Computed values

Within GW (G₀W₀@PBE), CdSr₃F₈ (Pm-3m, cubic) is found to have a theoretical band gap of 7.82 eV.